DFT results

Formula, System, Method, Remark, Thermochemical onset at 0 K [eV]
gas-phase dissociative ionization e⁻ + GaMe3(OMe2) → GaMe2(OMe2) + CH3⁺ + 2 e⁻, -, r2SCAN-D4//ωB97X-D3(BJ), not checked against measurements, 13.21
O⁺ fragment ion production via e⁻ + ReO3(NH2) → ReO2(NH2) + O⁺ + 2e⁻ in the gas phase, -, PBE0-D3(BJ)//ωB97X-D3(BJ), not checked against measurements, 19.67
gas-phase dissociative ionization e⁻ + PdCp(OH) → Pd(OH)⁺ + Cp + 2 e⁻, -, ωB97M-V//ωB97X-D3(BJ), not checked against measurements; a ground state's spin is unsure, 11.00
electron-impact ion-pair formation from gas-phase RuF5 giving RuF4⁺ and F⁻, -, r2SCAN-D4//ωB97X-D3(BJ), not checked against measurements; a ground state's spin is unsure, 11.15
the gas-phase ion-pair formation e⁻ + SiF3(Me-amd) → SiF2(Me-amd)⁺ + F⁻ + e⁻, "Me-amd: N,N'-dimethylacetamidinato", r2SCAN-D4//ωB97X-D3(BJ), not checked against measurements, 8.43
gas-phase ion-pair formation e⁻ + Y(iPr-fmd)2 → Y(iPr-fmd)⁺ + iPr-fmd⁻ + e⁻, "iPr-fmd: N,N'-diisopropylformamidinato", ωB97M-V//ωB97X-D3(BJ), not checked against measurements, 7.65
reaction IrCl(CO)(g) + e⁻ → IrCl⁺(g) + CO(g) + 2e⁻, -, CCSD(T)//ωB97X-D3(BJ), not checked against measurements, 11.57
gas-phase dissociative electron attachment e⁻ + MoCp(OMe)2 → MoCp(OMe)⁻ + OCH3, -, B2GP-PLYP-D3(BJ)//ωB97X-D3(BJ), not checked against measurements; spin-contaminated; an electronic state is unsure, 3.14
I⁻ production by DEA to gas-phase SnBrI3 with SnBrI2 as the neutral fragment, -, PBE0-D3(BJ)//ωB97X-D3(BJ), not checked against measurements, -0.69
the gas-phase dissociative ionization e⁻ + NiCpH → NiH⁺ + Cp + 2 e⁻, -, r2SCAN-D4//ωB97X-D3(BJ), not checked against measurements, 11.62
Br⁻ production by DEA to gas-phase SiHFBrI with SiHFI as the neutral fragment, -, PBE0-D3(BJ)//ωB97X-D3(BJ), not checked against measurements, 0.66
gas-phase dissociative electron attachment e⁻ + TiCpBr → TiCp⁻ + Br, -, PBE0-D3(BJ)//ωB97X-D3(BJ), not checked against measurements; a ground state's spin is unsure, 4.51
"dissociative electron ionisation of an isolated NbOF3 molecule into NbF3⁺, atomic oxygen and 2 outgoing electrons", -, r2SCAN-D4//ωB97X-D3(BJ), not checked against measurements, 16.11
gas-phase ion-pair formation e⁻ + InMeI2 → InMeI⁺ + I⁻ + e⁻, -, ωB97M-V//ωB97X-D3(BJ), not checked against measurements, 6.51
the gas-phase dissociative electron attachment e⁻ + Rh(MeCp)(CO)2 → Rh(MeCp)(CO)⁻ + CO, -, r2SCAN-D4//ωB97X-D3(BJ), not checked against measurements, 1.02
gas-phase dissociative ionization e⁻ + Al(EtCp) → Al + EtCp⁺ + 2 e⁻, -, r2SCAN-D4//ωB97X-D3(BJ), not checked against measurements; a ground state's spin is unsure, 11.56
"dissociative electron ionisation of an isolated IrO3 molecule into IrO2⁺, atomic oxygen and 2 outgoing electrons", -, CCSD(T)//ωB97X-D3(BJ), not checked against measurements; spin-contaminated, 14.51
gas-phase EI fragmentation of GeH2(CO) giving [GeH2]⁺ (a loose complex of fragments) + CO + 2e⁻, -, CCSD(T)//ωB97X-D3(BJ), not checked against measurements, 9.51
gas-phase dissociative ionization e⁻ + MoO2(OMe)2 → MoO(OMe)2 + O⁺ + 2 e⁻, -, CCSD(T)//ωB97X-D3(BJ), not checked against measurements; some of this molecule's thresholds have a large triples correction; a ground state's spin is unsure, 20.11
gas-phase ion-pair formation e⁻ + nPrCOOH → CH3CH2CH2CO⁺ + OH⁻ + e⁻, parent molecule: butyric acid, PBE0-D3(BJ)//ωB97X-D3(BJ), not checked against measurements, 9.72
F⁻ production by DEA to gas-phase InH2F with InH2 as the neutral fragment, -, CCSD(T)//ωB97X-D3(BJ), not checked against measurements, 1.79
gas-phase dissociative electron attachment e⁻ + 4-MeOC6H4NH2 → C7H8NO (SMILES COc1ccc([NH])cc1) + H⁻, parent molecule: 4-methoxyaniline, B2GP-PLYP-D3(BJ)//ωB97X-D3(BJ), not checked against measurements; spin-contaminated, 3.31
dissociative electron ionization of gaseous Al(O2CH) to rearranged O2CH⁺ + Al + 2e⁻, -, r2SCAN-D4//ωB97X-D3(BJ), not checked against measurements, 12.84
gas-phase DEA reaction RuF3(OH) + e⁻ → RuF2(OH)⁻ + F, -, ωB97M-V//ωB97X-D3(BJ), not checked against measurements; a ground state's spin is unsure, 0.89